Simulation summary

## beta-Nb2N, dilute Tc solute
r2SCAN results
Nb-site substitutional solution enthalpy of Tc: 1.11 eV
ΔH_sol(Tc on Nb site) at saturation: 1.48 eV
Tc_Nb defect relaxation volume ΔV_rel: -2.8 Å^3
Tc–vacancy binding energy for Tc on the Nb site: 0.78 eV